DFT results

## GaAl4P2As3 (R3m), (11-20) surface, 4.0 Å film
r2SCAN meta-GGA results
specific surface energy: 0.7 J/m2

## V (001) (Pm-3n), 6.5 Å film
MS-PBEl results
remark: doubtful: it includes the strain energy of another functional's geometry
specific surface energy: 2.8 J/m2
observed: V (bcc, Im-3m): mean surface energy 2.5 J/m²

## Cu4Al3 (R3)
EAM (force field) results
single-crystal elastic constant C44: 21.25 GPa
highest phonon frequency at q = 0 for the cell used in the calculation: 291.3 cm^-1
Poisson's ratio (Hill): 0.377
aggregate compressional wave velocity V_P: 4.785 km/s
polycrystalline shear wave velocity: 2.126 km/s
Debye temperature Θ_D from the average sound velocity: 294.8 K

## Ba2CoN2 (001) (I4/mmm), 19.0 Å film
r2SCAN meta-GGA results
electronic density of states near the Fermi level (within about 0.2 eV): 0.196 states/eV per atom
spin polarization around the Fermi energy: 71.48 %
highest spin moment of any atom: 2.137 Bohr magnetons

## Au, Sc(Au) center, 1 in 27
HSE06 hybrid DFT results
ΔE_sub: -2.3 eV

## Rb2TeO2F4, (110)-oriented slab, about 10 Å thick ({10-10} on the underlying hexagonal axes), with Tl for the outermost Rb
r2SCAN meta-GGA results
IP: 6.7 eV

## Po (311) (Pm-3m), 11.9 Å film
HSE12s results
electronic density of states near the Fermi level (within about 0.2 eV): 0.436 states/eV per atom

## La4N2O (11-20) (R-3m), 3.6 Å film
vdW-DF-cx results
work function Φ: 0.9 eV

## CaRh2GaSi (I4mm)
SevenNet-l3i5 (machine-learned potential) results
lowest zone-center optical phonon frequency (negative if imaginary): 125.5 cm^-1

## Yb5Si3 (10-11) (P63/mcm), 11.9 Å film
DFT (PBEsol) results
specific surface energy: 1.0 J/m2

## TiVAs (P4/nmm)
DFT (PBEsol) results
V/N: 14 Å³/atom

## Bi2Se2Te (R3m), 2D sheet, 2 layers
rVV10 results
average electron effective mass: 0.09 m₀